First-principles data

Calculations on a Ga atom (bonded to 5 O at 1.89 to 2.08 Å) in amorphous oxide with a metal composition of In:Ga:Zn = 1:3:2 (no defects, quench #8) with HSE06 on r2SCAN geometries (remark: such values missed their lab check; a learned potential made the glass) yield a gallium-71 quadrupolar coupling C_Q of 11.3 MHz.
Calculations on the gas-phase dissociation P(NEt2)2(OH)⁺ → P(NEt2)(OH) + NEt2⁺ (rearranged) with ωB97M-V//ωB97X-D3(BJ) (remark: not checked against measurements) yield a dissociation energy D_0 of 1.11 eV.